- Cs2AuCl (R-3m): SevenNet-0 (machine-learned potential) frequency of the lowest Γ-point optical mode (negative values denote imaginary frequencies) 33.02 cm⁻¹
- CrZr5 (P4/mmm): PBEsol frequency of the lowest Γ-point optical mode (negative values denote imaginary frequencies) 60.00 cm⁻¹